Calculated properties

According to harmonic transition-state theory on RPBE//rev-vdW-DF2, the reaction RuOF4* + BH2* → RuOF3* + BH2F* on Ru(0001) has a base-10 logarithm of the per-site forward rate constant in s⁻¹ at 200 °C and unit coverages of 7.4, a base-10 logarithm of the per-site forward rate constant in s⁻¹ at 300 °C and unit coverages of 8.4 and a base-10 logarithm of the per-site forward rate constant in s⁻¹ at 400 °C and unit coverages of 9.2.
According to harmonic transition-state theory on r2SCAN+rVV10//rev-vdW-DF2, the surface reaction MoI_ad → Mo_ad + I_ad on O/Mo(110) (O precoverage 8.0 atoms nm⁻²) (1.12 nm² cell) (remark: the same calculation in rev-vdW-DF2 missed its lab check on clean surfaces' barriers; the layer rearranges into a higher form than its reference, and a lower one may exist; the barrier may be too high, as the path starts above the reactants' lowest state) has a lg(k_fwd/s⁻¹) at 200 °C of 1.4, a lg(k_fwd/s⁻¹) at 300 °C of 3.4, a lg(k_fwd/s⁻¹) at 400 °C of 4.7 and a log10 of the reverse rate coefficient in s⁻¹ per surface site at 300 °C, for unit coverages of the reacting species of 6.3.
According to harmonic transition-state theory on r2SCAN+rVV10//rev-vdW-DF2, the elementary step cyclo[CCH₂CH₂CHCHCH₂CH₂CH]* → cyclo[CCH₂CH₂CHCHCHCH₂CH]* + H* on the Rh(211) surface (remark: the same calculation in rev-vdW-DF2 missed its lab check on barriers; the slab's lower magnetic state isn't used) has a lg(k_fwd/s⁻¹) at 200 °C of 9.0, a lg(k_fwd/s⁻¹) at 300 °C of 9.7, a lg(k_fwd/s⁻¹) at 400 °C of 10.2 and a log10 of the reverse rate coefficient in s⁻¹ per surface site at 300 °C, for unit coverages of the reacting species of 5.9.